Task: estimate the r²SCAN+U result for MgPdV2O6 in C2/m.
Answer: formation enthalpy -2.2 eV/atom

Q: What does DFT-r2SCAN give for the (1 0 0) face of monoclinic Fe2TaAl in Cm?
A: The E_surf is 2.5 J/m2.